{"compound": "amorphous In-Ga oxide (In:Ga = 2:1)", "system": "In atom (bonded to 6 O; 2.38 Å from the defect) at an O vacancy (charge +2; the missing O was bonded to 2 In and 2 Ga; nearest metals Ga at 2.3 Å, Ga at 2.3 Å, In at 2.4 Å, In at 2.4 Å and In at 3.6 Å)", "method": "r2SCAN meta-GGA", "remark": "not checked against measurements; a learned potential made the glass; without the cell's charged background, about 0.2 eV higher per unit of positive charge; with the core hole its sign may differ", "In 1s binding energy shift without final-state effects, relative to the In average in the defect-free film [eV]": 0.11, "initial-state contribution to the In 1s binding energy shift, referenced to the same atom with no defect present [eV]": 0.21}